Calculated properties

Within r²SCAN+rVV10, YBaSe₂ [R3m, No. 160] is found to have a plasma frequency of 3.39 eV, a Fermi-surface rms average of v_F of 4.64 ×10⁵ m/s, a ρλ of 21.5 ×10⁻¹⁶ Ω m², a minimum unscreened plasma frequency of 2.47 eV, a largest principal value of ω_p of 3.76 eV and a resistivity–mean free path product along the best axis of 18.1 ×10⁻¹⁶ Ω m².
Sn₄RhY₂ [Amm2, No. 38] was studied in DFT-r2SCAN, where its plasma frequency equals 3.69 eV, its Fermi-surface rms average of v_F equals 5.22 ×10⁵ m/s, its ρλ equals 20.0 ×10⁻¹⁶ Ω m², its minimum unscreened plasma frequency equals 2.59 eV, its largest principal value of ω_p equals 4.38 eV and its resistivity–mean free path product along the best axis equals 13.9 ×10⁻¹⁶ Ω m².